With ωB97M-V/SMD//B3LYP-D4, we obtain for the transition state in the aqueous oxidation of the Ge-H bond of GeH(GeH3)2-H (a cluster model of germanium) by H2O2 with NH3 (3 further explicit waters, etchant at 1 mol/L, its parts already together, one-step oxidation; at this point: Ge-O forms, H-O forms, Ge-H breaks, O-O breaks and H transfer) (remark: probably too high, as this functional overestimates saddles with a long O-O bond) a Ge–H(leaving group) Wiberg bond index of 0.63, a net atomic charge of the germanium centre from intrinsic atomic orbitals of 0.17 e, a partial charge on the leaving hydrogen from intrinsic atomic orbital analysis of 0.06 e and a Ge-O Wiberg bond order (forming bond) of 0.16.

With ωB97M-V/SMD//B3LYP-D4, we obtain for the second transition state in the aqueous cleavage of the Ge-H bond of Ge(SiH3)2(OH)-H (a cluster model of SiGe) by F⁻ (3 further explicit waters, etchant at 1 mol/L, associative path; at this point: Ge-H breaks and 2 H transfers) a Ge–H(leaving group) Wiberg bond index of 0.19, a net atomic charge of the germanium centre from intrinsic atomic orbitals of 0.83 e and a partial charge on the leaving hydrogen from intrinsic atomic orbital analysis of -0.29 e.

With ωB97M-V/SMD//B3LYP-D4, we obtain for the transition state in the aqueous oxidation of the Ge-H bond of Ge(SiH3)2(OH)-H (a cluster model of SiGe) by H2O2 (3 further explicit waters, etchant at 1 mol/L, one-step oxidation; at this point: Ge-O forms, H-O forms, Ge-H breaks, O-O breaks and 3 H transfers) (remark: probably too high, as this functional overestimates saddles with a long O-O bond) a Ge–H(leaving group) Wiberg bond index of 0.60, a net atomic charge of the germanium centre from intrinsic atomic orbitals of 0.52 e, a partial charge on the leaving hydrogen from intrinsic atomic orbital analysis of 0.03 e and a Ge-O Wiberg bond order (forming bond) of 0.11.

With ωB97M-V/SMD//B3LYP-D4, we obtain for the transition state in the aqueous cleavage of the Ge-H bond of Ge(GeH3)3-H (a cluster model of germanium) by HF (3 further explicit waters, etchant at 1 mol/L, direct path with no adduct; at this point: Ge-F forms, Ge-H breaks and H transfer) a Ge–H(leaving group) Wiberg bond index of 0.47, a net atomic charge of the germanium centre from intrinsic atomic orbitals of 0.28 e, a partial charge on the leaving hydrogen from intrinsic atomic orbital analysis of -0.22 e and a Ge-F Wiberg bond order (forming bond) of 0.26.

With ωB97M-V/SMD//B3LYP-D4, we obtain for the intermediate in the aqueous cleavage of the Ge-H bond of GeH(SiH3)F-H (a cluster model of SiGe) by water (3 further explicit waters, in pure water, associative path; at this point: adduct) a Ge–H(leaving group) Wiberg bond index of 0.94, a net atomic charge of the germanium centre from intrinsic atomic orbitals of 0.67 e, a partial charge on the leaving hydrogen from intrinsic atomic orbital analysis of -0.09 e and a Wiberg index of the Ge–O bond just formed of 0.20.

Calculations on the second transition state in the aqueous oxidation of the Ge-H bond of Ge(GeH3)2F-H (a cluster model of germanium) by H2O2 (3 further explicit waters, etchant at 1 mol/L, multistep oxidation; at this point: H-O forms, Ge-H breaks and O-O breaks) with ωB97M-V/SMD//B3LYP-D4 (remark: probably too high, as this functional overestimates saddles with a long O-O bond) yield a Ge–H(leaving group) Wiberg bond index of 0.68, a net atomic charge of the germanium centre from intrinsic atomic orbitals of 0.70 e and a partial charge on the leaving hydrogen from intrinsic atomic orbital analysis of -0.03 e.

Calculations on aqueous Ge(GeH3)2(SiH3)-H (before any attack on the bond shown by the dash) with ωB97M-V/SMD//B3LYP-D4 yield a Ge–H(leaving group) Wiberg bond index of 0.96, a net atomic charge of the germanium centre from intrinsic atomic orbitals of -0.03 e, a partial charge on the leaving hydrogen from intrinsic atomic orbital analysis of -0.06 e, an E_HOMO of -9.323 eV and a LUMO level (possibly a diffuse orbital) of 1.135 eV.

With ωB97M-V/SMD//B3LYP-D4, we obtain for the transition state in the aqueous oxidation of the Ge-H bond of GeH(GeH3)(OH)-H (a cluster model of germanium) by peracetic acid (3 further explicit waters, etchant at 1 mol/L, one-step oxidation; at this point: Ge-O forms, H-O forms, Ge-H breaks, O-O breaks and 2 H transfers) (remark: probably too high, as this functional overestimates saddles with a long O-O bond) a Ge–H(leaving group) Wiberg bond index of 0.66, a net atomic charge of the germanium centre from intrinsic atomic orbitals of 0.74 e, a partial charge on the leaving hydrogen from intrinsic atomic orbital analysis of -0.02 e and a Ge-O Wiberg bond order (forming bond) of 0.10.

With ωB97M-V/SMD//B3LYP-D4, we obtain for the transition state in the aqueous cleavage of the Ge-H bond of GeH(GeH3)2-H (a cluster model of germanium) by HF (no further explicit waters, etchant at 1 mol/L, direct path with no adduct; at this point: Ge-F forms, Ge-H breaks and H transfer) a Ge–H(leaving group) Wiberg bond index of 0.26, a net atomic charge of the germanium centre from intrinsic atomic orbitals of 0.46 e, a partial charge on the leaving hydrogen from intrinsic atomic orbital analysis of 0.01 e and a Ge-F Wiberg bond order (forming bond) of 0.13.

Calculations on the second intermediate in the aqueous cleavage of the Ge-H bond of Ge(GeH3)F2-H (a cluster model of germanium) by HF2⁻ (3 further explicit waters, etchant at 1 mol/L, associative path; at this point: adduct) with ωB97M-V/SMD//B3LYP-D4 yield a Ge–H(leaving group) Wiberg bond index of 0.86, a net atomic charge of the germanium centre from intrinsic atomic orbitals of 1.19 e and a partial charge on the leaving hydrogen from intrinsic atomic orbital analysis of -0.17 e.